Simulation summary

crystal; space group; functional; remark; energy of mixing ΔE_mix (reference states: Ti2Br5I and Hf2Br5I, both in space group Amm2) [meV/atom]
HfTiBr5I; Cm, #8; DFT (r2SCAN); doubtful: it includes the strain energy of another functional's geometry; -50.22